Calculated properties

thermal ALD of MoSi2 on Si-terminated hexagonal MoSi2(10-11) from MoCl4, then SiH4, then H2, doses: 10 Pa for 2 s then 100 Pa for 10 s then 100 Pa for 10 s, with 5 s purges / a mean-field microkinetic model on r²SCAN+rVV10//rev-vdW-DF2 (worse than guessing on published processes) (remark: this model missed its lab check; some by-products' volatility is assumed; saturation is unsure, as dense layers rebuild the surface; a dose's limit may be the assumed depth at some temperatures) / ALD window lower temperature limit, 50–400 °C scan 275 °C / upper temperature limit of the ALD window (scanned from 50 to 400 °C) 400 °C